DFT results

antiparallel bilayer of boron phosphide on WS2 midway between AbA Ba and AbA Cb stacking, stacking sequence read from the bottom up, capital letters denote anions, lattice-matched by strain by RPA@PBEsol on r²SCAN+rVV10 geometries (remark: not checked against measurements; sensitive to the layer spacing, which this method didn't relax) → energy relative to AbA Ba stacking -3.78 meV per unit cell